Compound & Space group & Case & Method & Remark & Result \\
\hline
tetragonal ZnTe & I-4m2, tetragonal & V(Te)⁰, +1.5% biaxial (001) strain, 32-atom supercell, Zn-rich conditions & WC & doubtful: it includes the strain energy of another functional's geometry & defect formation energy 2.4 eV \\
monoclinic In3AlSc2N6 & C2/m, monoclinic & - & LDA & - & volume 11 Å³/atom \\
monoclinic W2NbCN2 & Cm, monoclinic & - & PET-OMAD-S (machine-learned potential) & - & shear modulus (Hill average) 204.5 GPa; Young's modulus (Hill average) 513.4 GPa; Poisson's ratio (Hill average) 0.255 \\
tetragonal Zn2AuMn & P4/mmm, tetragonal & - & GGA-PBEsol & - & bulk modulus 137 GPa \\